TiSiO$_{4}$ (Cmmm, orthorhombic) | DFT (r2SCAN) | formation energy from the elements -3.03 eV per atom
NaYTl2 (P4/mmm) | DFT (r2SCAN) | formation energy from the elements -0.35 eV per atom
BaRh$_{2}$Ge$_{2}$ (I4/mmm, tetragonal) | DFT (r2SCAN) | formation energy from the elements -0.82 eV per atom
monoclinic K$_{2}$SnCl$_{6}$ | r2SCAN+rVV10 | formation energy from the elements -1.79 eV per atom; vs expt.: K2SnCl6 (Fm-3m): formation enthalpy -1477 kJ/mol, or -1.7009 eV/atom (298 K)
HF·H2O (P3) | r2SCAN+rVV10 | formation energy from the elements -1.32 eV per atom
HfZrSe$_{2}$S$_{4}$ (Pm, monoclinic) | r2SCAN+rVV10 | formation energy from the elements -1.35 eV per atom
KP$_{8}$ (P2/c, monoclinic) | r2SCAN+rVV10 | formation energy from the elements -0.18 eV per atom
Hg2UO4 (R-3m) | r2SCAN+rVV10 | formation energy from the elements -1.98 eV per atom
P$_{2}$Se$_{2}$S (C2, monoclinic) | r2SCAN+rVV10 | formation energy from the elements -0.11 eV per atom
KHf$_{2}$N$_{3}$ (I4/mmm, tetragonal) | DFT (PBE) | formation energy from the elements -1.34 eV per atom
YZrNbN$_{3}$ (R3m, rhombohedral) | r2SCAN+rVV10 | formation energy from the elements -1.71 eV per atom
LiH$_{3}$As$_{2}$O$_{7}$ (C2/m, monoclinic) | DFT (r2SCAN) | formation energy from the elements -1.37 eV per atom
RbGeBr3 (Pna21) | DFT (r2SCAN) | formation energy from the elements -1.20 eV per atom
SrAuH (P4/nmm, tetragonal) | DFT (r2SCAN) | formation energy from the elements -0.65 eV per atom
SrCaZnBiAs (Ima2, orthorhombic) | hybrid DFT (HSE06) | formation energy from the elements -0.87 eV per atom
TmIrSn (P-62m, hexagonal) | DFT (r2SCAN) | formation energy from the elements -0.93 eV per atom
Re$_{8}$RuAl$_{2}$Si$_{3}$ (P4mm, tetragonal) | DFT (r2SCAN) | formation energy from the elements -0.34 eV per atom
MgAg (I4$_{1}$/amd, tetragonal) | DFT (r2SCAN) | formation energy from the elements -0.17 eV per atom; vs expt.: MgAg (Pm-3m): formation enthalpy -37 kJ/mol
LaThBeSi$_{3}$ (C222$_{1}$, orthorhombic) | r2SCAN+rVV10 | formation energy from the elements -0.70 eV per atom
RbSrBi2O6 (P4/mmm) | DFT (r2SCAN) | formation energy from the elements -1.64 eV per atom
CsGaI$_{3}$ (R-3m, rhombohedral) | r2SCAN+rVV10 | formation energy from the elements -1.09 eV per atom
TlGe$_{3}$AsSe$_{5}$ (P1, triclinic) | r2SCAN+rVV10 | formation energy from the elements -0.27 eV per atom
NaCl$_{3}$ (Pnma, orthorhombic) | DFT (r2SCAN) | formation energy from the elements -1.03 eV per atom
LuPd$_{2}$ (I4/mmm, tetragonal) | DFT (r2SCAN) | formation energy from the elements -0.82 eV per atom